## Zn$_{5}$Gd$_{4}$Ge$_{6}$ in Cmc2$_{1}$
r2SCAN results
avg. Bader vol. (Gd): 18.2 Å3
avg. Bader vol. (Zn): 16.0 Å3
avg. Bader vol. (Ge): 25.1 Å3

## Zn3SeS2 in Cc
r2SCAN results
avg. Bader vol. (Zn): 13.6 Å3
avg. Bader vol. (Se): 29.8 Å3
avg. Bader vol. (S): 26.4 Å3

## Ru$_{2}$Ba$_{5}$O$_{10}$ in P6$_{3}$/mmc
r2SCAN results
avg. Bader vol. (Ba): 23.2 Å3
avg. Bader vol. (Ru): 9.7 Å3
avg. Bader vol. (O): 14.1 Å3

## BiGa$_{4}$Sb$_{2}$Te in I$\bar{4}$2m
r2SCAN+rVV10 results
avg. Bader vol. (Ga): 22.2 Å3
avg. Bader vol. (Bi): 39.5 Å3
avg. Bader vol. (Sb): 38.1 Å3
avg. Bader vol. (Te): 40.8 Å3

## Ga$_{2}$Pt$_{2}$YLa in P$\bar{3}$m1
r2SCAN results
avg. Bader vol. (La): 22.0 Å3
avg. Bader vol. (Y): 14.3 Å3
avg. Bader vol. (Pt): 27.9 Å3
avg. Bader vol. (Ga): 17.6 Å3

## Ba$_{6}$N$_{3}$IBr$_{2}$ in P$\bar{3}$m1
r2SCAN+rVV10 results
avg. Bader vol. (Ba): 27.8 Å3
avg. Bader vol. (N): 22.0 Å3
avg. Bader vol. (I): 45.6 Å3
avg. Bader vol. (Br): 38.5 Å3

## TiNb$_{3}$P$_{6}$O$_{24}$ in P1
r2SCAN+U results
avg. Bader vol. (Ti): 8.0 Å3
avg. Bader vol. (Nb): 8.8 Å3
avg. Bader vol. (P): 2.8 Å3
avg. Bader vol. (O): 16.5 Å3

## Mn$_{2}$Ta$_{3}$ in P4/mmm
r2SCAN results
avg. Bader vol. (Ta): 15.6 Å3
avg. Bader vol. (Mn): 13.9 Å3

## IrThBC in P4/nmm
r2SCAN results
avg. Bader vol. (Th): 19.3 Å3
avg. Bader vol. (Ir): 17.3 Å3
avg. Bader vol. (B): 5.3 Å3
avg. Bader vol. (C): 15.7 Å3

## AgPd$_{4}$Ca in F$\bar{4}$3m
r2SCAN results
avg. Bader vol. (Ca): 12.7 Å3
avg. Bader vol. (Pd): 18.3 Å3
avg. Bader vol. (Ag): 19.7 Å3

## MnCu$_{3}$S$_{4}$ in I$\bar{4}$2m
r2SCAN results
avg. Bader vol. (Cu): 12.9 Å3
avg. Bader vol. (Mn): 11.9 Å3
avg. Bader vol. (S): 23.0 Å3

## PdCu$_{2}$Te$_{4}$ in Imma
r2SCAN results
avg. Bader vol. (Cu): 15.0 Å3
avg. Bader vol. (Pd): 17.9 Å3
avg. Bader vol. (Te): 30.7 Å3

## V$_{5}$O$_{12}$ in P2$_{1}$/c
r2SCAN+U results
avg. Bader vol. (V): 7.3 Å3
avg. Bader vol. (O): 16.7 Å3

## AlCuV$_{2}$ in P4/mmm
r2SCAN results
avg. Bader vol. (V): 12.3 Å3
avg. Bader vol. (Cu): 17.5 Å3
avg. Bader vol. (Al): 11.7 Å3

## Zn$_{3}$Ag$_{2}$La$_{2}$ in C2/m
r2SCAN results
avg. Bader vol. (La): 24.0 Å3
avg. Bader vol. (Ag): 24.0 Å3
avg. Bader vol. (Zn): 19.0 Å3

## Pd$_{3}$MgAg$_{4}$O$_{8}$ in C2/m
r2SCAN results
avg. Bader vol. (Ag): 19.2 Å3
avg. Bader vol. (Mg): 4.7 Å3
avg. Bader vol. (Pd): 11.7 Å3
avg. Bader vol. (O): 11.4 Å3

## RhFe$_{5}$Hf$_{6}$ in Immm
r2SCAN results
avg. Bader vol. (Hf): 13.9 Å3
avg. Bader vol. (Fe): 17.0 Å3
avg. Bader vol. (Rh): 21.4 Å3

## YMgRhIr in F-43m
r2SCAN results
avg. Bader vol. (Y): 13.1 Å3
avg. Bader vol. (Mg): 5.5 Å3
avg. Bader vol. (Rh): 23.4 Å3
avg. Bader vol. (Ir): 27.8 Å3

## rock-salt thorium monoselenide
r2SCAN+rVV10 results
avg. Bader vol. (Th): 24.0 Å3
avg. Bader vol. (Se): 27.9 Å3

## Y$_{4}$CPSe$_{2}$ in P2/m
r2SCAN results
avg. Bader vol. (Y): 15.1 Å3
avg. Bader vol. (C): 22.9 Å3
avg. Bader vol. (P): 29.2 Å3
avg. Bader vol. (Se): 31.2 Å3

## C12H8Br2N4Ni in Fdd2
r2SCAN+rVV10 results
avg. Bader vol. (Ni): 10.3 Å3
avg. Bader vol. (C): 10.6 Å3
avg. Bader vol. (N): 17.8 Å3
avg. Bader vol. (H): 5.9 Å3
avg. Bader vol. (Br): 33.1 Å3

## Ag$_{2}$Mg$_{3}$Y$_{3}$ in P$\bar{6}$2m
r2SCAN results
avg. Bader vol. (Y): 19.7 Å3
avg. Bader vol. (Mg): 21.5 Å3
avg. Bader vol. (Ag): 40.2 Å3

## UCuTlTe$_{4}$ in P2$_{1}$/m
r2SCAN+rVV10 results
avg. Bader vol. (Tl): 30.4 Å3
avg. Bader vol. (Cu): 14.9 Å3
avg. Bader vol. (U): 22.0 Å3
avg. Bader vol. (Te): 35.6 Å3

## AuGeF$_{6}$ in P$\bar{1}$
r2SCAN+rVV10 results
avg. Bader vol. (Au): 18.5 Å3
avg. Bader vol. (Ge): 5.5 Å3
avg. Bader vol. (F): 13.1 Å3

## lithium osmate in R$\bar{3}$c
r2SCAN results
avg. Bader vol. (Li): 3.1 Å3
avg. Bader vol. (Os): 10.7 Å3
avg. Bader vol. (O): 11.9 Å3

## Co$_{2}$NiSe$_{6}$ in C2/m
r2SCAN+rVV10 results
avg. Bader vol. (Ni): 10.4 Å3
avg. Bader vol. (Co): 10.3 Å3
avg. Bader vol. (Se): 23.2 Å3

## Li2CuW2O8 in P-1
r2SCAN+U results
avg. Bader vol. (Li): 3.0 Å3
avg. Bader vol. (Cu): 9.3 Å3
avg. Bader vol. (W): 8.9 Å3
avg. Bader vol. (O): 13.2 Å3

## Sn$_{3}$AlNi$_{12}$ in P4/mmm
r2SCAN results
avg. Bader vol. (Ni): 12.1 Å3
avg. Bader vol. (Al): 5.3 Å3
avg. Bader vol. (Sn): 14.6 Å3

## Bi$_{3}$O$_{10}$As$_{2}$ in P$\bar{1}$
r2SCAN results
avg. Bader vol. (Bi): 18.0 Å3
avg. Bader vol. (As): 7.8 Å3
avg. Bader vol. (O): 14.4 Å3

## C15H13ClN2S in P-1
r2SCAN+rVV10 results
avg. Bader vol. (C): 10.1 Å3
avg. Bader vol. (H): 6.2 Å3
avg. Bader vol. (N): 13.1 Å3
avg. Bader vol. (S): 27.1 Å3
avg. Bader vol. (Cl): 31.2 Å3

## AuKS in Cmcm
r2SCAN+rVV10 results
avg. Bader vol. (K): 20.5 Å3
avg. Bader vol. (Au): 29.5 Å3
avg. Bader vol. (S): 28.8 Å3

## Na3TlN4O12 in R32, #155
r2SCAN results
avg. Bader vol. (Na): 8.6 Å3
avg. Bader vol. (Tl): 27.7 Å3
avg. Bader vol. (N): 6.0 Å3
avg. Bader vol. (O): 16.5 Å3